| formula | symmetry | system | theory | remark | defect formation enthalpy ΔHf [eV] |
|---|---|---|---|---|---|
| monoclinic YSc₄AlN₆ | Pm | neutral N-site vacancy (V_N) (next to 6 Sc), 24-atom cell, μi = μi(pure element) | rVV10 | doubtful: it includes the strain energy of another functional's geometry | 4.02 |